Computed values

## TaNbP2 (C2)
PBE results
formation energy: -0.99 eV per atom

## Cu4TiS4 (I-42m), (001) slab, 5.2 Å thick
PBEsol results
electron affinity: 4.28 eV

## ordered In0.5Al0.5N (R-3m), S_N, 1 out of 14
PBE results
lattice constant a: 3.171 Å
lattice constant c: 15.73 Å
mean distance from the doped site to its 6 nearest neighbours: 2.474 Å
change in volume per atom: 6.507 %

## ordered AlP0.5As0.5 (R3m), neutral P_As, 52-atom simulation cell
PBEsol results
calculated widest gap near the Fermi level: 1.310 eV
calculated gap between filled and empty levels: 1.310 eV

## lithium tetrafluoroaluminate, (110) thin film, around 9 angstroms thick, outermost fluorine swapped out for hydrogen
PBEsol results
electron affinity: 2.01 eV

## ordered AlP0.75Sb0.25 (R3m)
PET-OMAD-S (machine-learned potential) results
volume: 22.3 Å³ per atom

## OsNi3B4 (Pm)
PBE results
density: 9.828 g/cm³
mean distance to the nearest neighbour: 1.981 Å
lattice constant a: 4.041 Å
lattice constant b: 3.008 Å
lattice constant c: 5.693 Å
β of the conventional cell: 90.03 °

## ordered Sn0.25Si0.125Ge0.625 (P3m1)
r2SCAN results
volume: 25.3 Å³ per atom